First-principles data

r2SCAN run on low-density a-InGaZnO4 (ρ = 5.24 g/cm³), Zn atom (bonded to 4 O; 3.49 Å from the defect) at interstitial H (charge +1; as a hydroxyl; nearest metals Ga at 2.4 Å, Zn at 2.5 Å, Ga at 2.7 Å, Ga at 3.4 Å and Zn at 3.5 Å) (remark: such values missed their lab check; a learned potential made the glass) finished: nuclear quadrupole coupling constant C_Q of ⁶⁷Zn = -27.3 MHz, quadrupolar asymmetry = 0.36
r2SCAN run on a-In–Ga–Zn–O with cation ratio In:Ga:Zn = 2:1:3, Zn atom (bonded to 4 O; 2.11 Å from the defect) at an O vacancy (charge +2; the missing O was bonded to 2 In and 1 Zn; nearest metals Zn at 2.1 Å, In at 2.2 Å, In at 2.3 Å, In at 3.3 Å and Zn at 3.5 Å) (remark: such values missed their lab check; a learned potential made the glass) finished: nuclear quadrupole coupling constant C_Q of ⁶⁷Zn = 42.5 MHz, quadrupolar asymmetry = 0.59
LAK on r2SCAN geometries run on a-In–Ga–Zn–O with cation ratio In:Ga:Zn = 4:2:3, Zn atom (bonded to 5 O; 3.83 Å from the defect) at interstitial H (charge -1; as H on metal; nearest metals Zn at 1.6 Å, In at 1.9 Å, In at 2.4 Å, In at 3.1 Å and In at 3.2 Å) (remark: such values missed their lab check; a learned potential made the glass; usually not the lowest form at this charge; includes a lasting rearrangement of the glass) finished: nuclear quadrupole coupling constant C_Q of ⁶⁷Zn = 14.1 MHz
HSE06 on r2SCAN geometries run on amorphous In-Zn oxide (In:Zn = 1:3), Zn atom (bonded to 4 O at 1.92 to 2.05 Å), defect-free, quenched sample 3 (remark: such values missed their lab check; a learned potential made the glass) finished: nuclear quadrupole coupling constant C_Q of ⁶⁷Zn = 27.6 MHz